Computed values

Within DFT (r2SCAN), an O atom (bonded to 4 In at 2.12 to 2.26 Å) in amorphous mixed oxide of indium, gallium and zinc in the atomic proportions 2:2:1 (pristine, quenched model 2) (remark: such values missed their lab check; a learned potential made the glass) is found to have a nuclear quadrupole coupling constant C_Q of ¹⁷O of -3.02 MHz and an asymmetry ηQ of the quadrupole coupling tensor of 0.57.
Within HSE06 on r2SCAN geometries, an O atom (bonded to 1 In and 2 Ga; 3.30 Å from the defect) at an O vacancy holding two H (charge +2; as one H on metal and a hydroxyl; the missing O was bonded to 2 In and 2 Ga; nearest metals Ga at 1.8 Å, In at 2.0 Å, Ga at 2.4 Å, In at 2.6 Å and In at 3.7 Å) in amorphous InGaZnO4 quenched at 270 K/ps (remark: such values missed their lab check; a learned potential made the glass) is found to have a nuclear quadrupole coupling constant C_Q of ¹⁷O of 5.84 MHz.
An O atom (bonded to 1 In, 1 Ga and 1 Zn; 3.91 Å from the defect) at interstitial H (charge -1; as H on metal; nearest metals In at 1.8 Å, Zn at 1.8 Å, In at 2.8 Å, Zn at 2.8 Å and Zn at 3.0 Å) in amorphous mixed oxide of indium, gallium and zinc in the atomic proportions 3:1:2 was studied in LAK on r2SCAN geometries (remark: such values missed their lab check; a learned potential made the glass; usually not the lowest form at this charge; includes a lasting rearrangement of the glass), where its nuclear quadrupole coupling constant C_Q of ¹⁷O equals 4.03 MHz.